DFT results

Compound  System  Method  Remark  Harmonic frequency [cm-1]
low-cristobalite SiO2(101) (single-silanol coverage: 4.9 nm⁻²)  band of the O-H stretch of weakly hydrogen-bonded OH bonded to Ru and Si (one mode per cell) at the reacting site after the step O-Ru(EtCp)* + N2H4 → O-Ru(NHNH2)* + EtCpH (earlier: Ru(EtCp)(dmpd) binds at O-H and loses dmpd as Hdmpd; dmpd = 2,4-dimethylpentadienyl), cell area 1.6 nm²  rev-vdW-DF2  such values missed their lab check in r2SCAN+rVV10; the product may have lower forms  3417